Computed values

DFT (LDA) run on tetragonal Au1 Na2 (I4/mcm, no. 140), (100) surface, 11.1 Å film (remark: doubtful) finished: near-Fermi-level density of states (DOS, window half-width ≈ 0.2 eV) = 0.310 states/eV per atom
DFT-PBEsol run on hexagonal MnBi (manganese bismuth) (P6_3/mmc, no. 194), (10-10) surface, 14.9 Å film finished: near-Fermi-level density of states (DOS, window half-width ≈ 0.2 eV) = 0.491 states/eV per atom, degree of spin polarisation around E_F = -9.84 %, highest spin magnetic moment among all atomic sites = 3.686 Bohr magnetons
DFT (LDA) run on Co2AlPb2 (P-3m1), (10-10) surface, 3.5 Å film finished: near-Fermi-level density of states (DOS, window half-width ≈ 0.2 eV) = 1.361 states/eV per atom
DFT (LDA) run on PbO-type iron(II) telluride, free-standing 2D crystal, 1 layer (remark: doubtful) finished: near-Fermi-level density of states (DOS, window half-width ≈ 0.2 eV) = 0.702 states/eV per atom, degree of spin polarisation around E_F = -24.68 %
DFT-PBEsol run on L10 PtFe (P4/mmm, no. 123), (110) surface, 9.5 Å film finished: near-Fermi-level density of states (DOS, window half-width ≈ 0.2 eV) = 0.885 states/eV per atom, degree of spin polarisation around E_F = -49.67 %, highest spin magnetic moment among all atomic sites = 3.037 Bohr magnetons
DFT-PBE run on orthorhombic C1 N5 Ta6 (Amm2, no. 38), (010) surface, 13.7 Å film finished: near-Fermi-level density of states (DOS, window half-width ≈ 0.2 eV) = 0.321 states/eV per atom
DFT-PBE run on cubic Ag1 Mg2 Zn1 (Fm-3m, no. 225), (110) surface, 14.1 Å film finished: near-Fermi-level density of states (DOS, window half-width ≈ 0.2 eV) = 0.344 states/eV per atom
PBE+D3 run on monoclinic Ag1 Al1 (P2/m, no. 10), (100) surface, 8.6 Å film finished: near-Fermi-level density of states (DOS, window half-width ≈ 0.2 eV) = 0.404 states/eV per atom
DFT (LDA) run on hexagonal Hg2 La1 (P6/mmm, no. 191), (11-20) surface, 12.5 Å film finished: near-Fermi-level density of states (DOS, window half-width ≈ 0.2 eV) = 0.800 states/eV per atom
BLYP run on orthorhombic Ru5 Si3 (Pbam, no. 55), (100) surface, 10.4 Å film finished: near-Fermi-level density of states (DOS, window half-width ≈ 0.2 eV) = 0.862 states/eV per atom
PBE+rVV10L run on rhombohedral C1 Ge1 Si2 (R3m, no. 160), (11-20) surface, 10.0 Å film finished: near-Fermi-level density of states (DOS, window half-width ≈ 0.2 eV) = 0.316 states/eV per atom
DFT-r2SCAN run on hexagonal Nb1 Re1 Si1 (P-62m, no. 189) finished: near-Fermi-level density of states (DOS, window half-width ≈ 0.2 eV) = 0.647 states/eV per atom